Calculated properties

Formula; Space group; Case; Method; Remark; Result
ZnCdAl2Ga2O8; C2/m; -; r²SCAN; doubtful; orientationally averaged effective hole mass (harmonic average) 1.510 m0
CrSi2; Fddd; +3% biaxial strain in (001), no Poisson relaxation; PBEsol; -; frequency of the lowest Γ-point optical mode (negative values denote imaginary frequencies) 164.7 1/cm
BaMgMoO6Sr; F-43m; -; AM05; -; me* 1.04 m0
NbSe4Y; C2/c; -; PBEsol; -; K0 68 GPa
LaOsSi3; Fmm2; -; PBEsol; -; calculated bandgap energy 0.0 eV
BaScGeF; P4/nmm; -; SevenNet-0 (machine-learned potential); -; "C44 27.71 GPa; ν (Hill average) 0.340; longitudinal sound speed in the polycrystalline material 4.302 km s⁻¹; polycrystalline transverse sound velocity 2.119 km s⁻¹; Debye temperature derived from elastic moduli 241.7 K"
Mn3Pb; P63/mmc; -; PBEsol+SOC; -; net magnetization 2.7 Bohr magnetons per atom
RhW; Pmma; -1.2% biaxial strain parallel to (010); r²SCAN; -; "maximum first-shell Rh–neighbour separation r_max 2.762 Å; lattice strain perpendicular to the (010) planes 0.750 %"
AuCaSnZn2; I4mm; -; SevenNet-l3i5 (machine-learned potential); -; frequency of the lowest Γ-point optical mode (negative values denote imaginary frequencies) 29.39 1/cm
LiORb; F-43m; -; r²SCAN; -; formation energy per atom -1.0 eV atom⁻¹
antiperovskite CNi3Zn; -; -0.8% biaxial strain parallel to (001); CHGNet 0.3.0 (machine-learned potential); -; frequency of the lowest Γ-point optical mode (negative values denote imaginary frequencies) -52.67 1/cm
Mg2SeTe2Zn; I-4m2; -; TASK; -; me* 0.23 m0
Bi3InS6; R3m; -; PET-MAD-S 1.6+D3(BJ) (machine-learned potential); -; K0 39 GPa
ZrSiC2; Pmn21; -; r²SCAN; -; cell volume per atom 12 Å3/atom
BrI2In; Cm; -; PET-OMAD-S+D3(BJ) (machine-learned potential); -; frequency of the lowest Γ-point optical mode (negative values denote imaginary frequencies) 32.41 1/cm
GePtSi; Pmn21; -; HSE12; -; density of states N(E) averaged over approximately EF ± 0.2 eV 0.237 states/eV per atom
Ru2WZn; P4/mmm; -; r²SCAN+D3(BJ)-ATM+SOC; -; cell volume per atom 14 Å3/atom
ordered Sn0.125Ge0.125Si0.75; P-42m; +2.4% biaxial strain parallel to (001); r²SCANh; -; calculated bandgap energy 0.8 eV
ScInW2N6; Pm; -; r²SCAN; -; frequency of the lowest Γ-point optical mode (negative values denote imaginary frequencies) 56.92 1/cm
Fe3In; Pm-3m; -; r²SCAN; -; "density of states N(E) averaged over approximately EF ± 0.2 eV 0.567 states/eV per atom; Fermi-surface average of vF 4.036 10⁵ m/s; spin polarisation near the Fermi level -36.75 %; max. atomic spin moment ms 2.731 Bohr magnetons"
C3Ta3Ti2W; P3m1; -; PBEsol+DMFT; -; "largest local d moment surviving at long times in the paramagnet 0.098 Bohr magnetons; largest equal-time local magnetic moment of any d shell 1.551 Bohr magnetons; quasiparticle mass renormalization 1.044"
MgHg3SeTe3; R3m; -; HSE06; -; cell volume per atom 33 Å3/atom
Au3C6LiNa2; R32; -; PET-OMat-S+D3(BJ) (machine-learned potential); -; formation energy per atom 0.3 eV atom⁻¹
Cd3MnSe4; P-42m; -; LDA; -; max. atomic spin moment ms 4.076 Bohr magnetons
BBa2BrO3; P-3m1; -; PBEsol; -; K0 49 GPa
Al5AsGaP5; Cm; +1% biaxial strain parallel to (001); r²SCAN; -; "maximum first-shell As–neighbour separation r_max 2.449 Å; lattice strain perpendicular to the (001) planes -0.541 %"
GaKO2; P63/mmc; -; PBEsol; -; formation energy per atom -1.8 eV atom⁻¹
AuLaO2; R-3m; lattice parameters set to AgLaO2 values; optPBE-vdW; without LO-TO splitting; highest Γ-point phonon frequency 579 1/cm
Ir2AuZn4; Cmmm; -; HSE06; -; density of states N(E) averaged over approximately EF ± 0.2 eV 0.232 states/eV per atom
Ag2CdGeS4; I-4; +2.25% biaxial strain parallel to (001); MACE-MPA-0 (machine-learned potential); -; "strain energy 2.902 meV atom⁻¹; avg. in-plane stress (+ = tension) 0.877 GPa"
AuCuHf; P4/nmm; lattice parameters set to HfPdCu values; r²SCAN; -; ρ0λ along c 44.25 10⁻¹⁶ Ω m²
Cl4CsInRb2; P2/m; -; r²SCAN; -; calculated bandgap energy 3.8 eV